Simulation summary

With DFT-PBE, we obtain for ZnSnN2 (P3m1) an energy of formation of 0.2 eV per atom.
Calculations on Zn2SSe (P3m1) (+1.5% uniaxial strain along [11-20]) with DFT-r2SCAN yield a hole mass (harmonic mean over directions) of 0.430 m_e, an energy relative to the unstrained cell of 1.240 meV/atom and a uniaxial stress, positive in tension of 1.304 GPa.